Simulation summary

With GGA-PBEsol, we obtain for the (1 0 0) surface plane of silver metaborate (AgBO$_{2}$) (No. 15) (slab thickness = 8.7 Å) an ionization potential (IP) of 6.12 eV.
With HSE, we obtain for the (0 0 1) surface plane of BiPtS (No. 198) (slab thickness = 6.3 Å) an ionization potential (IP) of 4.86 eV.